Formula	System	Theory	Remark	Reactant Ead (negative for exothermic adsorption) [eV]	E(separated products) − E(separated reactants) [eV]	Energy of reaction with all products still adsorbed, relative to the isolated reactants [eV]	Desorption energy E_des of the gaseous product [eV]
low-cristobalite SiO2(101) carrying 4.9 single (Q³) SiOH groups per 100 Å²	reaction O-Ti(C5Me5)(OMe)2* + H2O → O-Ti(C5Me5)(OH)(OMe)* + MeOH (co-reactant's ligand exchange; following O-H* + Ti(C5Me5)(OMe)3 → O-Ti(C5Me5)(OMe)2* + MeOH; the grafted Ti is bonded to one O of the surface), simulation cell of area 1.63 nm²	HSE06-D3(BJ)//r2SCAN+rVV10 with a ωB97M-V cluster correction	not checked against measurements	-0.69	0.12	0.04	0.08